DFT results

According to SevenNet-l3i5 (machine-learned potential), CaLaAlO4 in I4mm has a softest optical mode frequency at q = 0 (negative if unstable) of 122.2 1/cm.
At the DFT-PBE level, MoSi2-type OsAl2 (ε_biax = -0.8% in the (001) plane) shows a softest optical mode frequency at q = 0 (negative if unstable) of 250.6 1/cm.
At the PET-OMAD-S (machine-learned potential) level, InGaAl2P4 in R3m shows a softest optical mode frequency at q = 0 (negative if unstable) of 48.09 1/cm.
At the DFT-PBEsol level, MgAgZn2 in Fm-3m shows a softest optical mode frequency at q = 0 (negative if unstable) of 124.3 1/cm.